| crystal | functional | remark | upper bound on log10(k∞/s⁻¹) at 200 °C | upper bound on log10(k∞/s⁻¹) at 300 °C | upper bound on log10(k∞/s⁻¹) at 400 °C |
|---|---|---|---|---|---|
| the gas-phase reaction ZnHCl → ZnH + Cl | a collision-limit estimate on r2SCAN-D4//PBE0-D3(BJ) | not checked against measurements | -33.5 | -24.8 | -18.7 |